DFT results

Compound  System  Functional  Remark  I_IR per cell (E ⊥ surface) [km/mol]
bare Ru(0001) surface  band of the antisymmetric C-H stretch of CH3 bonded to N (2 modes per cell) at the reacting site before the step SiMe3* → SiMe2* + Me* (earlier: SiMe3(NMe2) dissociates at its bond to NMe2), 1.0 nm² cell  r²SCAN+rVV10  not checked against measurements  0.0
hydroxylated m-HfO2(-111) with 2.3 terminal and 2.3 bridging OH groups per nm²  band of the O-H stretch of OH bonded to Hf (one mode per cell) at the reacting site before the step O-H* + SiCl4 → O-SiCl3* + HCl, 1.3 nm² cell  rev-vdW-DF2  not checked against measurements  12
α-cristobalite SiO2(101) with 4.9 single silanols per nm²  band of the O-H stretch of weakly hydrogen-bonded OH bonded to Si (one mode per cell) at the reacting site before the step O-MoOCl3* + H2S → O-MoOCl2(SH)* + HCl (earlier: MoOCl4 binds at O-H and loses Cl as HCl), 1.6 nm² cell  PBEsol  not checked against measurements  50
β-Si3N4(0001) with 6.0 OH/nm² and 6.0 NH/nm²  band of the Si-O stretch of OH bonded to Si (3 modes per cell) at the reacting site before the step O-H* + HfCl4 → O-HfCl3* + HCl, 1.5 nm² cell  HSE06-D3(BJ)  not checked against measurements  100
bare Mo(110) surface  band of the umbrella of CH3 bonded to C (mixed with the antisymmetric deformation of CH3 bonded to C; the higher in wavenumber of 2 such; one mode per cell) at the reacting site before the step Et* + H* → C2H6 (earlier: C2H6 dissociates at a bond to H), 1.1 nm² cell  r²SCAN+rVV10  not checked against measurements  3.7
otherwise H-terminated Si(110)  band of the rock of CH3 bonded to Ge (2 modes per cell) at the reacting site before the step CH3* + H* → CH4(g) (at two bonded surface atoms (Ge-CH3 and Ge-H)), 1.3 nm² cell  rev-vdW-DF2  not checked against measurements  0.0
a-InGaZnO4 surface at a coverage of 6.9 OH/nm²  band of the Ga-O stretch of OH bonded to Ga (one mode per cell) at the reacting site before the step O-H* + O-SiH2(NEt2)* → (O)2SiH2* + HNEt2 (earlier: SiH2(NEt2)2 binds at O-H and loses NEt2 as HNEt2), 1.2 nm² cell  rev-vdW-DF2  not checked against measurements; one small patch, and a learned potential made the glass  16
Ir(111)-(2×2)-O (fcc hollow, 1/4 ML)  band of the wag of CH2 bonded to two C (2 modes per cell) at the reacting site after the step Ru(EtCp)2 → C14H17Ru* + H* (Ru(EtCp)2 dissociates at a C-H bond of an ethyl's CH3), 1.0 nm² cell  rev-vdW-DF2  not checked against measurements; the product may have lower forms  0.4
ZrO2(-111) (monoclinic, clean surface)  band of the antisymmetric C-H stretch of CH3 bonded to Si (6 modes per cell) at the reacting site after the step SiMe3(NMe2) → SiMe3* + NMe2*, 1.3 nm² cell  rev-vdW-DF2  not checked against measurements; the product may have lower forms  22